First-principles data

Formula & Case & Method & Remark & Log10 of the rate constant in cm³ molecule⁻¹ s⁻¹ (100 °C, high-pressure limit) & Log10 of the rate constant in cm³ molecule⁻¹ s⁻¹ (200 °C, high-pressure limit) & Log10 of the rate constant in cm³ molecule⁻¹ s⁻¹ (300 °C, high-pressure limit) & Log10 of the rate constant in cm³ molecule⁻¹ s⁻¹ (400 °C, high-pressure limit) \\
\hline
gas-phase ligand exchange Ru(acac)2(CO)2 + BH3 → RuH(acac)(CO)2 + BH2OC(CH3)(CHC(CH3)(O)) & acac: acetylacetonate & transition-state theory with Eckart tunneling on PBE0-D3(BJ)//ωB97X-D3(BJ) (ωB97X-V for some structures) & not checked against measurements; overstated, as the saddle lies below the reactants & -10.8 & -11.4 & -11.8 & -12.0 \\
bimolecular gas-phase abstraction step OH + SiCl(CH3)3 → H2O + SiCl(CH2)(CH3)2 & - & transition-state theory with Eckart tunneling on r2SCAN-D4//ωB97X-D3(BJ) & - & -9.6 & -10.1 & -10.4 & -10.7 \\
homogeneous gas reaction WOCl4 + HCOOH → W(HCOO)(OH)Cl4 (addition route) & - & transition-state theory with Eckart tunneling on CCSD(T)//ωB97X-D3(BJ) & not checked against measurements; may be far slower at low pressure; its basis overbinds saddles with such heavy atoms, so the barrier is probably too low & -23.4 & -21.4 & -20.1 & -19.1 \\
gas-phase proton-transfer reaction Nb(CH3O)5 + HCl → Nb(CH3O)4Cl + CH3OH & - & transition-state theory with Eckart tunneling on ωB97M-V//ωB97X-D3(BJ) & this method missed its lab check on rates; overstated, as the saddle lies below the reactants & -10.6 & -11.3 & -11.7 & -12.0 \\
gas-phase proton-transfer reaction TaH2Cl3 + H2 → TaH3Cl2 + HCl & - & transition-state theory with Eckart tunneling on ωB97M-V//ωB97X-D3(BJ) & this method missed its lab check on rates & -29.3 & -25.5 & -23.0 & -21.2 \\
gas-phase abstraction Co(EtCp)2 + CH3 → Co(cyclo[C(CHCH3)CHCHCHCH])(EtCp) + CH4 & - & transition-state theory with Eckart tunneling on r2SCAN-D4//ωB97X-D3(BJ) & not checked against measurements & -14.1 & -13.9 & -13.7 & -13.6 \\
metathesis reaction SiCl(CH3)3 + GeH4 → SiH(CH3)3 + GeH3Cl in the gas phase & - & transition-state theory with Eckart tunneling on r2SCAN-D4//ωB97X-D3(BJ) & not checked against measurements & -41.9 & -35.7 & -31.7 & -28.9 \\
gas-phase proton-transfer reaction MoClF3 + HF → MoF4 + HCl & - & transition-state theory with Eckart tunneling on PBE0-D3(BJ)//ωB97X-D3(BJ) & the same calculation in ωB97M-V missed its lab check on rates & -18.5 & -17.3 & -16.6 & -16.0 \\
gas-phase proton-transfer reaction BF2CH3 + HF → BF3 + CH4 & - & transition-state theory with Eckart tunneling on CCSD(T)//ωB97X-D3(BJ) & the same calculation in ωB97M-V missed its lab check on rates & -30.1 & -26.7 & -24.5 & -22.9 \\
metathesis reaction SiBr4 + In(CH3)3 → SiBr3CH3 + In(CH3)2Br in the gas phase & - & transition-state theory with Eckart tunneling on r2SCAN-D4//ωB97X-D3(BJ) & not checked against measurements & -29.1 & -26.2 & -24.4 & -23.0 \\
gas-phase reaction Ru(dmpd)2 + Si(NH2)4 → Ru(dmpd)(NH2) + Si(NH2)3(CH(C(CH2)(CH3))2) & second reactant: a molecular model of an amino group; surface modeled: silicon nitride; dmpd: 2,4-dimethylpentadienyl & transition-state theory with Eckart tunneling on PW6B95-D3(BJ)//ωB97X-D3(BJ) & not checked against measurements; another of the model's groups binds in the highest saddle, which may lie too low; a lower saddle may exist & -40.9 & -35.5 & -32.1 & -29.8 \\
gas-phase proton-transfer reaction WCl2F4 + HCl → WCl3F3 + HF & - & transition-state theory with Eckart tunneling on r2SCAN-D4//ωB97X-D3(BJ) & the same calculation in ωB97M-V missed its lab check on rates & -26.0 & -23.3 & -21.5 & -20.2 \\
the gas-phase protolysis MoF6 + PH3 → Mo(PH2)F5 + HF & - & transition-state theory with Eckart tunneling on r2SCAN-D4//ωB97X-D3(BJ) & the same calculation in ωB97M-V missed its lab check on rates & -30.4 & -26.7 & -24.3 & -22.5 \\
metathesis reaction W(CH3)6 + GeH4 → WH(CH3)5 + GeH3CH3 in the gas phase & - & transition-state theory with Eckart tunneling on ωB97M-V//ωB97X-D3(BJ) & not checked against measurements & -27.3 & -24.7 & -23.0 & -21.7 \\
the gas-phase ligand exchange Ir(acac)(CO)2 + GeH4 → IrH(CO)2 + GeH3OC(CH3)(CHC(CH3)(O)) & acac: acetylacetonate & transition-state theory with Eckart tunneling on PW6B95-D3(BJ)//ωB97X-D3(BJ) & not checked against measurements & -34.2 & -28.3 & -25.3 & -23.5 \\
metathesis reaction RuCl4 + Si2H6 → RuHCl3 + SiH3SiH2Cl in the gas phase & - & transition-state theory with Eckart tunneling on CCSD(T)//ωB97X-D3(BJ) (ωB97X-V for some structures) & not checked against measurements; a ground state's spin is unsure; a lower saddle may exist; its basis overbinds saddles with such heavy atoms, so the barrier is probably too low & -21.2 & -19.7 & -18.6 & -17.9 \\